With rev-vdW-DF2//r2SCAN+rVV10, we obtain for H2 adsorbed on surface-methylated a-SiO2 mimicking SiOCH (per nm²: 2.8 Si-CH3, 1.4 OH) with O-MoO2Br* grafted by reaction of MoO2Br2 at O-H* (byproduct HBr) (1.45 nm² cell) (remark: not checked against measurements; one patch of a glass that a learned potential made; the slab may have a lower form) a molecular adsorption energy (negative if bound) of -0.06 eV.